{"compound": "low-density amorphous InGaZnO4 (4.75 g/cm³)", "system": "H atom (neighbours Ga at 1.56 Å (which has 3 O); nearest O at 2.70 and 2.84 Å) at an O vacancy holding one H (charge 0; as H on metal; the missing O was bonded to 2 In and 1 Ga; nearest metals Ga at 1.7 Å, In at 2.7 Å, Zn at 3.3 Å, Ga at 3.3 Å and In at 3.4 Å)", "method": "LAK on r2SCAN geometries", "remark": "not checked against measurements; a learned potential made the glass", "isotropic hyperfine coupling a_iso(¹H) [MHz]": 3.9, "principal value of A(¹H) with the smallest magnitude [MHz]": 2.9, "A_mid(¹H) (hyperfine principal value of intermediate magnitude) [MHz]": 3.3, "A_max(¹H) (hyperfine principal value of largest magnitude) [MHz]": 5.4}